Relaxed structures from a DFT study of an O vacancy near the interface of orthorhombic HfO2(100) on amorphous SiO2

They can include metastable forms and reference structures, such as a clean host or a free molecule. Learned potentials proposed many of the starting structures, and made any amorphous part.

A reaction's end (HHf50O173Si37, charge +1), relaxed in r2SCAN:
261
Lattice="11.2608 0 0 0.0512 11.2991 0 0 0 25.829" pbc="T T T"
O 11.144 10.235 0.023
O 6.695 1.08 0.139
O 2.858 6.018 0.154
O 4.922 7.649 0.2
O 9.259 1.905 0.298
O 0.323 6.76 0.319
O 7.224 8.843 0.266
O 4.84 4.131 0.429
O 2.433 10.916 0.379
Hf 2.403 1.839 0.932
Hf 9.066 4.111 0.938
Hf 1.076 4.952 0.931
Hf 3.532 9.286 1.056
Hf 11.243 8.58 1.165
Hf 6.797 10.689 1.241
Hf 4.609 5.88 1.26
Hf 10.418 0.613 1.423
Hf 5.873 2.784 1.35
Hf 8.189 7.377 1.391
O 8.748 10.697 1.748
O 4.22 1.582 1.781
O 10.86 3.679 1.833
O 6.546 6.172 1.863
O 1.844 8.412 1.88
O 0.944 1.088 2.447
O 7.673 3.311 2.416
O 2.018 3.389 2.432
O 5.318 10.047 2.392
O 9.893 7.896 2.541
O 8.856 5.581 2.565
O 4.152 7.876 2.626
O 6.466 1.006 2.724
O 3.235 5.56 2.655
O 10.998 10.185 2.658
O 0.725 6.093 2.941
O 7.48 8.609 3
O 3.015 10.665 3.024
O 9.765 1.606 3.12
O 5.297 3.956 3.05
Hf 4.591 0.501 3.586
Hf 0.263 2.837 3.595
Hf 7.029 5.083 3.625
Hf 2.418 7.285 3.584
Hf 9.238 9.654 3.689
Hf 5.629 8.549 3.941
Hf 7.917 1.802 4.008
Hf 3.42 4.044 3.996
Hf 10.265 6.27 3.992
Hf 1.255 10.839 3.956
O 3.479 1.943 4.462
O 10.294 4.208 4.511
O 5.794 6.482 4.469
O 1.249 8.74 4.483
O 8.061 11.039 4.533
O 0.507 1.283 5.018
O 9.529 8.067 5.037
O 5.044 10.309 5.012
O 7.268 3.549 5.052
O 2.734 5.793 5.102
O 1.667 3.527 5.21
O 8.428 5.798 5.19
O 3.919 8.041 5.223
O 10.661 10.336 5.227
O 6.154 1.284 5.319
O 4.642 4.227 5.726
O 0.162 6.49 5.72
O 6.908 8.778 5.691
O 2.436 11.03 5.725
O 9.12 2.01 5.762
Hf 4.549 6.305 6.239
Hf 0.09 8.585 6.209
Hf 2.3 1.79 6.257
Hf 9.068 4.066 6.263
Hf 6.829 10.841 6.26
Hf 10.335 0.628 6.577
Hf 5.832 2.86 6.648
Hf 1.357 5.099 6.634
Hf 8.075 7.378 6.562
Hf 3.627 9.628 6.568
O 6.391 6.182 7.093
O 1.92 8.476 7.102
O 4.113 1.709 7.191
O 10.89 3.928 7.161
O 8.647 10.782 7.178
O 0.832 1.131 7.59
O 9.871 7.915 7.618
O 5.385 10.187 7.635
O 7.615 3.409 7.703
O 3.145 5.627 7.675
O 11.059 10.151 7.742
O 8.745 5.653 7.815
O 4.265 7.928 7.817
O 1.989 3.362 7.908
O 6.501 1.131 7.971
O 0.761 6.212 8.343
O 7.498 8.495 8.338
O 9.73 1.68 8.444
O 5.243 3.929 8.422
O 3.077 10.744 8.373
Hf 2.485 7.39 8.842
Hf 9.282 9.64 8.765
Hf 4.721 0.613 8.94
Hf 0.185 2.858 8.922
Hf 6.92 5.195 8.884
Hf 1.227 10.791 9.12
Hf 10.171 6.371 9.165
Hf 5.638 8.665 9.198
Hf 7.892 1.934 9.315
Hf 3.412 4.021 9.317
O 1.191 8.728 9.623
O 5.689 6.591 9.66
O 10.265 4.304 9.807
O 3.531 1.936 9.976
O 0.61 1.21 10.105
O 2.717 5.811 10.232
O 9.552 8.123 10.222
O 10.62 10.349 10.278
O 5.15 10.409 10.274
O 7.265 3.7 10.386
O 8.39 5.927 10.385
H 7.639 9.616 10.401
O 3.864 8.167 10.477
O 6.187 1.455 10.623
O 1.597 3.521 10.591
O 4.631 4.299 11.032
O 11.257 6.533 11.003
O 7.044 8.946 10.957
O 9.089 2.17 11.117
O 2.246 10.813 11.093
Hf 4.442 6.389 11.401
Hf 0.131 8.636 11.399
Hf 2.163 1.559 11.489
Hf 9.01 4.228 11.468
Hf 9.987 0.413 11.637
Hf 6.63 11.038 11.741
Hf 1.24 5.254 11.835
Hf 8.287 7.459 11.865
Hf 5.873 3.074 12.101
O 6.372 6.34 12.115
O 1.822 8.209 12.257
Hf 3.341 9.476 12.266
O 10.815 3.973 12.484
O 8.426 11.058 12.487
O 0.298 1.478 12.606
O 3.02 5.806 12.805
O 3.44 1.019 12.948
O 9.916 8.117 12.883
O 10.958 10.266 12.879
O 8.777 5.753 12.979
O 6.033 1.285 13.142
O 4.622 7.742 13.105
O 5.143 10.369 13.108
O 1.895 3.298 13.234
O 7.448 3.777 13.21
Si 0.287 2.874 13.402
Si 6.095 7.206 13.528
O 7.293 8.243 13.489
O 4.529 3.438 13.573
O 0.805 5.858 13.746
Si 4.727 0.521 13.806
Si 10.341 9.244 14.002
Si 7.8 5.116 14.143
O 2.72 9.869 14.131
Si 2.286 6.13 14.295
Si 3.15 3.519 14.373
O 6.468 5.992 14.581
O 0.351 8.709 14.813
O 10.995 2.697 14.856
O 9.198 9.592 15.09
O 2.88 4.895 15.161
O 2.587 7.447 15.15
Si 1.922 8.928 15.158
O 4.716 0.685 15.423
O 2.82 2.354 15.451
O 8.683 4.957 15.473
O 0.38 0.295 15.94
Si 11.022 1.761 16.178
Si 4.05 1.852 16.374
O 9.493 7.342 16.394
O 4.997 3.18 16.519
O 9.467 1.562 16.569
Si 9.203 8.933 16.595
Si 9.396 5.761 16.706
O 1.849 9.537 16.673
O 10.793 5.008 17.03
Si 0.597 10.463 17.12
O 0.552 2.616 17.297
O 7.449 3.091 17.254
O 7.78 9.142 17.392
O 10.454 9.65 17.358
Si 6 3.603 17.721
Si 8.64 2.178 17.812
O 3.626 1.419 17.877
Si 11.047 3.799 18.099
O 6.071 5.176 18.126
O 8.614 5.572 18.088
O 0.925 11.291 18.472
O 7.985 0.967 18.642
O 9.681 3.097 18.661
Si 7.063 8.91 18.863
O 5.535 2.766 19.021
Si 7.319 5.812 18.987
O 5.446 9.05 19.138
Si 4.231 1.867 19.336
O 0.675 4.301 19.322
O 7.306 7.382 19.28
O 1.25 6.889 19.657
Si 8.409 0.101 19.933
O 7.776 9.944 19.88
Si 0.328 10.939 19.933
O 10.041 11.28 19.982
O 4.708 0.553 20.118
O 0.523 9.359 20.068
Si 1.149 5.425 20.347
O 3.276 2.672 20.386
O 7.462 5.059 20.402
O 3.065 8.717 20.369
Si 1.531 8.221 20.544
Si 4.673 8.776 20.562
O 2.618 5.115 20.915
O 0.985 0.473 21.104
O 7.975 0.91 21.237
O 5.071 4.377 21.173
O 5.177 7.422 21.304
Si 3.562 3.925 21.412
O 0.16 5.504 21.633
Si 4.684 0.173 21.697
Si 6.571 4.624 21.676
O 5.057 9.902 21.668
O 1.075 7.917 22.076
O 3.258 0.431 22.35
O 7.201 3.267 22.26
Si 7.228 1.671 22.408
Si 1.688 0.674 22.526
O 5.742 1.056 22.54
O 6.483 5.774 22.818
Si 0.437 6.601 22.798
Si 5.447 7.022 22.853
O 3.389 3.691 23.015
O 1.402 2.151 23.129
O 4.063 6.696 23.613
O 1.221 10.896 23.636
O 10.338 6.757 23.651
O 6.158 8.223 23.708
O 8.089 1.404 23.761
O 1.589 6.183 23.841
Si 2.525 2.855 24.104
Si 2.797 6.946 24.623
O 3.322 1.74 24.943
O 2.621 8.475 25.133
Si 7.894 1.922 25.248
Si 10.13 6.428 25.236
Si 5.859 8.682 25.207
Si 1.133 11.073 25.22
O 1.877 3.575 25.471
O 10.624 4.774 25.491
O 7.4 3.421 25.611
O 5.185 10.105 25.6
O 0.581 1.242 25.752
O 8.586 5.883 25.793
O 9.63 7.978 25.825

A reaction's end (HHf50O173Si37, charge +1), relaxed in r2SCAN:
261
Lattice="11.2608 0 0 0.0512 11.2991 0 0 0 25.829" pbc="T T T"
O 9.63 7.977 0.004
O 11.148 10.232 0.033
O 6.694 1.078 0.139
O 2.858 6.017 0.158
O 4.922 7.644 0.207
O 9.257 1.903 0.303
O 0.324 6.76 0.326
O 7.223 8.841 0.271
O 4.836 4.13 0.434
O 2.436 10.917 0.388
Hf 2.401 1.839 0.938
Hf 9.065 4.111 0.945
Hf 1.076 4.95 0.938
Hf 3.532 9.286 1.068
Hf 11.24 8.577 1.177
Hf 6.794 10.688 1.246
Hf 4.605 5.877 1.271
Hf 10.416 0.61 1.431
Hf 5.87 2.783 1.355
Hf 8.187 7.376 1.397
O 4.217 1.58 1.787
O 10.858 3.679 1.84
O 8.745 10.696 1.754
O 6.543 6.171 1.869
O 1.841 8.414 1.889
O 7.669 3.31 2.42
O 2.014 3.388 2.434
O 5.313 10.047 2.398
O 0.941 1.084 2.456
O 9.887 7.894 2.548
O 8.853 5.579 2.57
O 4.147 7.874 2.634
O 6.464 1.004 2.725
O 3.226 5.56 2.663
O 10.99 10.184 2.673
O 0.721 6.094 2.95
O 7.475 8.611 3.004
O 3.01 10.66 3.036
O 9.762 1.606 3.125
O 5.291 3.958 3.053
Hf 4.588 0.502 3.594
Hf 0.26 2.831 3.602
Hf 7.024 5.083 3.63
Hf 2.41 7.288 3.596
Hf 9.231 9.651 3.7
Hf 5.624 8.549 3.949
Hf 7.915 1.798 4.01
Hf 3.415 4.044 4.005
Hf 10.261 6.267 4
Hf 1.252 10.829 3.972
O 3.465 1.941 4.465
O 10.29 4.203 4.518
O 5.79 6.483 4.476
O 1.234 8.734 4.499
O 8.057 11.038 4.541
O 0.496 1.277 5.034
O 9.521 8.063 5.041
O 5.034 10.306 5.02
O 7.265 3.544 5.053
O 2.726 5.792 5.112
O 1.659 3.525 5.214
O 8.421 5.793 5.192
O 3.911 8.039 5.232
O 6.138 1.283 5.308
O 10.653 10.33 5.255
O 4.64 4.229 5.729
O 0.15 6.488 5.734
O 6.903 8.777 5.693
O 2.43 11.026 5.734
O 9.11 2 5.774
Hf 0.066 8.583 6.241
Hf 2.282 1.783 6.259
Hf 9.06 4.06 6.269
Hf 4.547 6.307 6.25
Hf 6.813 10.843 6.263
Hf 10.315 0.615 6.603
Hf 5.837 2.86 6.642
Hf 1.351 5.098 6.638
Hf 8.073 7.378 6.562
Hf 3.624 9.621 6.586
O 6.388 6.177 7.102
O 1.905 8.486 7.121
O 4.104 1.71 7.179
O 10.883 3.926 7.173
O 8.619 10.779 7.199
O 0.823 1.119 7.616
O 9.848 7.918 7.626
O 5.378 10.188 7.648
O 7.604 3.412 7.7
O 3.14 5.621 7.683
O 8.743 5.645 7.809
O 4.263 7.924 7.831
O 10.996 10.148 7.799
O 1.979 3.357 7.909
O 6.502 1.132 7.95
O 0.759 6.213 8.346
O 7.489 8.495 8.328
O 5.233 3.913 8.426
O 3.051 10.75 8.372
O 9.726 1.693 8.455
Hf 2.494 7.384 8.847
Hf 9.185 9.662 8.84
Hf 4.707 0.629 8.902
Hf 0.175 2.859 8.927
Hf 6.917 5.175 8.88
Hf 1.208 10.777 9.127
Hf 10.162 6.364 9.151
Hf 7.897 1.9 9.344
Hf 3.406 4.016 9.315
Hf 5.672 8.653 9.252
O 1.197 8.725 9.634
O 5.674 6.566 9.667
O 10.248 4.294 9.815
O 3.492 1.924 9.953
O 0.533 1.187 10.155
O 2.714 5.799 10.238
O 9.558 8.1 10.205
O 10.595 10.315 10.314
O 5.088 10.414 10.255
O 7.261 3.679 10.403
O 8.365 5.93 10.37
O 3.854 8.152 10.501
O 6.143 1.417 10.568
O 1.581 3.507 10.593
O 7.002 8.957 10.92
O 4.623 4.272 11.04
O 11.26 6.518 10.996
O 2.224 10.811 11.105
O 9.072 2.161 11.18
Hf 4.442 6.372 11.411
Hf 0.121 8.601 11.39
Hf 2.174 1.552 11.491
Hf 8.996 4.251 11.483
Hf 10.068 0.447 11.606
Hf 6.613 10.927 11.569
Hf 1.242 5.245 11.834
Hf 8.208 7.523 11.797
Hf 5.887 3.044 12.093
O 6.365 6.361 12.126
O 1.802 8.201 12.277
Hf 3.332 9.458 12.267
O 10.815 3.974 12.488
O 0.317 1.483 12.632
O 8.422 11.052 12.643
O 3.02 5.793 12.811
O 3.484 1.021 12.915
O 9.878 8.135 12.855
O 10.935 10.29 12.899
O 8.758 5.788 12.952
O 6.095 1.241 13.085
O 4.602 7.737 13.122
O 5.158 10.347 13.057
O 1.911 3.295 13.234
O 7.443 3.795 13.209
Si 0.299 2.891 13.412
Si 6.087 7.233 13.537
O 7.276 8.283 13.496
O 4.555 3.415 13.577
H 8.383 10.827 13.59
Si 4.782 0.51 13.753
O 0.809 5.838 13.756
Si 10.36 9.215 13.986
Si 7.798 5.149 14.123
O 2.719 9.856 14.137
Si 2.291 6.111 14.303
Si 3.173 3.504 14.369
O 6.472 6.02 14.586
O 0.352 8.677 14.808
O 11.003 2.711 14.865
O 9.203 9.625 15.058
O 2.896 4.876 15.163
O 2.586 7.428 15.163
Si 1.925 8.91 15.161
O 4.762 0.676 15.375
O 2.841 2.327 15.435
O 8.693 4.982 15.449
O 0.402 0.311 15.942
Si 11.042 1.776 16.186
Si 4.085 1.826 16.342
O 9.483 7.37 16.37
O 5.019 3.163 16.489
O 9.486 1.56 16.578
Si 9.191 8.957 16.579
Si 9.397 5.783 16.683
O 1.836 9.526 16.671
O 10.796 5.035 17.016
Si 0.601 10.473 17.117
O 7.466 3.1 17.234
O 0.564 2.641 17.3
O 10.442 9.676 17.335
O 7.765 9.175 17.363
Si 6.01 3.604 17.693
O 3.666 1.393 17.849
Si 8.652 2.194 17.811
Si 11.053 3.83 18.09
O 6.073 5.179 18.09
O 8.615 5.595 18.066
O 0.932 11.291 18.473
O 7.987 0.994 18.648
O 9.688 3.124 18.651
Si 7.052 8.931 18.842
O 5.544 2.775 18.997
Si 7.311 5.826 18.956
O 5.44 9.079 19.139
O 7.287 7.398 19.234
Si 4.246 1.866 19.313
O 0.677 4.334 19.313
O 1.279 6.908 19.667
Si 8.412 0.111 19.93
O 7.787 9.951 19.855
Si 0.329 10.945 19.935
O 9.993 0 19.97
O 4.725 0.564 20.113
O 0.515 9.363 20.069
Si 1.162 5.443 20.35
O 3.281 2.674 20.354
O 7.45 5.084 20.376
O 3.066 8.759 20.39
Si 1.538 8.241 20.557
Si 4.677 8.803 20.57
O 2.625 5.111 20.916
O 0.983 0.471 21.112
O 7.973 0.895 21.246
O 5.077 4.362 21.165
O 5.175 7.442 21.304
Si 3.566 3.913 21.401
O 0.168 5.523 21.631
Si 4.692 0.196 21.695
Si 6.576 4.633 21.656
O 5.08 9.927 21.673
O 1.075 7.934 22.086
O 7.233 3.283 22.228
O 3.26 0.442 22.34
Si 7.234 1.689 22.403
Si 1.69 0.674 22.533
O 5.738 1.097 22.535
O 6.482 5.78 22.8
Si 0.44 6.613 22.804
Si 5.445 7.028 22.851
O 3.39 3.674 23.003
O 1.398 2.15 23.134
O 4.064 6.697 23.613
O 1.232 10.894 23.644
O 10.341 6.76 23.658
O 6.157 8.223 23.713
O 8.087 1.421 23.76
O 1.593 6.19 23.842
Si 2.525 2.854 24.105
Si 2.802 6.948 24.629
O 3.32 1.739 24.946
O 2.625 8.476 25.14
Si 10.131 6.428 25.243
Si 5.856 8.679 25.214
Si 1.136 11.071 25.229
Si 7.893 1.924 25.253
O 1.877 3.577 25.47
O 10.625 4.774 25.498
O 7.398 3.422 25.618
O 5.183 10.102 25.607
O 0.58 1.239 25.759
O 8.586 5.883 25.797

A reaction's end (HHf50O173Si37, charge +1), relaxed in r2SCAN:
261
Lattice="11.2608 0 0 0.0512 11.2991 0 0 0 25.829" pbc="T T T"
O 9.632 7.976 0.003
O 11.147 10.233 0.029
O 6.698 1.076 0.141
O 2.858 6.017 0.161
O 4.925 7.646 0.205
O 9.259 1.901 0.301
O 0.324 6.757 0.327
O 7.226 8.84 0.269
O 4.837 4.126 0.44
O 2.436 10.915 0.387
Hf 2.406 1.837 0.937
Hf 9.068 4.108 0.944
Hf 1.076 4.948 0.936
Hf 3.534 9.286 1.064
Hf 11.245 8.578 1.171
Hf 6.799 10.685 1.246
Hf 4.61 5.878 1.266
Hf 10.42 0.61 1.43
Hf 5.875 2.78 1.357
Hf 8.19 7.375 1.395
O 4.221 1.577 1.787
O 10.861 3.675 1.841
O 8.751 10.694 1.751
O 6.547 6.167 1.869
O 1.845 8.41 1.887
O 7.676 3.308 2.424
O 2.02 3.387 2.437
O 5.32 10.046 2.4
O 0.947 1.084 2.456
O 9.895 7.893 2.545
O 8.859 5.577 2.568
O 4.153 7.873 2.629
O 6.468 1.004 2.725
O 3.242 5.557 2.667
O 10.998 10.183 2.667
O 0.73 6.088 2.947
O 7.481 8.607 3
O 3.017 10.659 3.032
O 9.767 1.603 3.126
O 5.3 3.945 3.062
Hf 4.594 0.5 3.592
Hf 0.269 2.829 3.601
Hf 7.028 5.08 3.629
Hf 2.42 7.284 3.591
Hf 9.239 9.65 3.694
Hf 5.628 8.546 3.945
Hf 7.919 1.798 4.011
Hf 3.422 4.04 4.006
Hf 10.269 6.267 3.994
Hf 1.258 10.831 3.967
O 3.474 1.937 4.469
O 10.299 4.203 4.518
O 5.795 6.48 4.475
O 1.245 8.732 4.491
O 8.061 11.037 4.531
O 0.506 1.277 5.032
O 9.529 8.06 5.037
O 5.041 10.306 5.021
O 7.271 3.545 5.063
O 2.733 5.792 5.113
O 1.669 3.522 5.218
O 8.43 5.791 5.184
O 3.917 8.041 5.229
O 10.665 10.328 5.24
O 6.148 1.282 5.312
O 4.641 4.226 5.733
O 0.159 6.485 5.73
O 6.906 8.774 5.683
O 2.436 11.022 5.734
O 9.119 2.002 5.77
Hf 0.089 8.58 6.222
Hf 2.296 1.779 6.265
Hf 9.077 4.062 6.261
Hf 4.548 6.311 6.252
Hf 6.823 10.836 6.256
Hf 8.075 7.373 6.549
Hf 10.327 0.615 6.59
Hf 5.832 2.858 6.643
Hf 1.363 5.096 6.642
Hf 3.636 9.622 6.59
O 6.395 6.17 7.093
O 1.918 8.484 7.117
O 4.115 1.706 7.189
O 10.895 3.924 7.171
O 8.639 10.762 7.166
O 0.829 1.118 7.612
O 9.861 7.92 7.615
O 7.622 3.407 7.716
O 3.15 5.621 7.685
O 5.395 10.187 7.654
O 8.753 5.648 7.801
O 4.269 7.924 7.827
O 11.023 10.14 7.774
O 1.991 3.353 7.917
O 6.511 1.131 7.956
O 0.77 6.218 8.343
O 7.497 8.492 8.307
O 9.731 1.682 8.441
O 5.25 3.913 8.426
O 3.064 10.753 8.378
Hf 9.23 9.612 8.78
Hf 4.727 0.613 8.932
Hf 0.186 2.853 8.93
Hf 6.923 5.195 8.881
Hf 2.499 7.391 8.852
Hf 1.217 10.784 9.129
Hf 10.178 6.357 9.154
Hf 7.893 1.956 9.294
Hf 3.422 4.015 9.324
Hf 5.676 8.66 9.261
O 1.191 8.736 9.632
O 5.679 6.569 9.661
H 8.163 11.198 9.712
O 10.269 4.305 9.805
O 3.542 1.928 9.981
O 0.582 1.2 10.149
O 2.723 5.797 10.235
O 9.575 8.101 10.191
O 5.1 10.411 10.271
O 10.566 10.355 10.289
O 7.268 3.686 10.389
O 8.378 5.93 10.365
O 3.857 8.149 10.493
O 6.238 1.375 10.605
O 1.601 3.509 10.595
O 7.017 8.952 10.883
O 4.642 4.27 11.044
O 11.263 6.526 11
O 9.123 2.161 11.096
O 2.224 10.811 11.11
Hf 4.447 6.369 11.411
Hf 0.113 8.624 11.396
Hf 2.192 1.558 11.5
Hf 9.011 4.245 11.47
Hf 10.107 0.461 11.659
Hf 6.622 10.875 11.71
Hf 1.246 5.251 11.833
Hf 8.215 7.533 11.79
Hf 5.904 3.02 12.097
O 6.371 6.363 12.116
O 1.801 8.197 12.262
Hf 3.322 9.457 12.276
O 8.467 11.04 12.297
O 10.825 3.963 12.481
O 0.359 1.486 12.671
O 3.02 5.803 12.807
O 9.865 8.16 12.843
O 3.482 1.014 12.934
O 8.771 5.789 12.94
O 10.976 10.284 12.903
O 6.084 1.24 13.133
O 4.605 7.734 13.117
O 5.147 10.342 13.111
O 1.93 3.316 13.233
O 7.46 3.792 13.19
Si 0.322 2.905 13.428
Si 6.093 7.232 13.528
O 7.264 8.3 13.467
O 4.569 3.416 13.576
Si 4.769 0.514 13.796
O 0.812 5.828 13.757
Si 10.319 9.246 13.988
Si 7.816 5.147 14.113
O 2.693 9.859 14.131
Si 2.292 6.118 14.301
Si 3.189 3.518 14.372
O 6.492 6.023 14.576
O 0.321 8.679 14.797
O 11.018 2.739 14.877
O 9.181 9.613 15.076
O 2.922 4.895 15.16
O 2.567 7.44 15.156
Si 1.888 8.915 15.152
O 4.732 0.676 15.414
O 2.833 2.347 15.437
O 8.706 4.973 15.44
O 0.381 0.317 15.945
Si 11.031 1.786 16.188
Si 4.059 1.84 16.364
O 9.479 7.362 16.38
O 4.999 3.173 16.506
O 9.473 1.589 16.567
Si 9.183 8.951 16.581
Si 9.392 5.778 16.686
O 1.813 9.531 16.663
O 10.79 5.033 17.033
Si 0.58 10.476 17.118
O 7.448 3.11 17.244
O 0.555 2.636 17.314
O 10.428 9.677 17.348
O 7.757 9.157 17.374
Si 5.994 3.611 17.708
Si 8.64 2.201 17.809
O 3.631 1.413 17.868
Si 11.044 3.825 18.103
O 6.052 5.185 18.109
O 8.591 5.587 18.057
O 0.921 11.29 18.473
O 7.984 0.99 18.637
O 9.674 3.125 18.66
Si 7.049 8.924 18.849
O 5.53 2.776 19.009
Si 7.302 5.824 18.965
O 5.434 9.068 19.139
Si 4.23 1.872 19.327
O 0.672 4.325 19.325
O 7.287 7.394 19.259
O 1.265 6.906 19.667
Si 8.403 0.114 19.925
O 7.774 9.956 19.859
Si 0.32 10.945 19.935
O 9.985 0.001 19.977
O 4.711 0.565 20.117
O 0.505 9.363 20.075
O 3.271 2.678 20.375
O 7.45 5.071 20.38
Si 1.155 5.442 20.353
O 3.057 8.756 20.384
Si 1.529 8.24 20.555
Si 4.668 8.797 20.568
O 2.621 5.119 20.922
O 0.978 0.473 21.111
O 7.963 0.909 21.235
O 5.072 4.369 21.175
O 5.162 7.437 21.306
Si 3.561 3.922 21.411
O 0.162 5.521 21.635
Si 4.687 0.191 21.697
Si 6.574 4.632 21.662
O 5.07 9.921 21.671
O 1.074 7.932 22.087
O 7.219 3.282 22.245
O 3.257 0.44 22.346
Si 7.228 1.686 22.404
Si 1.686 0.674 22.53
O 5.735 1.087 22.539
O 6.486 5.785 22.802
Si 0.439 6.612 22.805
Si 5.444 7.028 22.851
O 3.386 3.685 23.014
O 1.398 2.15 23.136
O 4.066 6.692 23.62
O 1.227 10.894 23.642
O 10.339 6.759 23.659
O 6.154 8.227 23.71
O 8.085 1.416 23.759
O 1.591 6.189 23.845
Si 2.525 2.853 24.107
Si 2.801 6.946 24.63
O 3.322 1.738 24.947
O 2.625 8.474 25.141
Si 10.131 6.426 25.242
Si 5.859 8.681 25.211
Si 1.136 11.071 25.226
Si 7.894 1.921 25.251
O 1.878 3.574 25.474
O 10.626 4.771 25.498
O 7.4 3.419 25.621
O 5.186 10.103 25.608
O 0.583 1.239 25.76
O 8.588 5.88 25.796
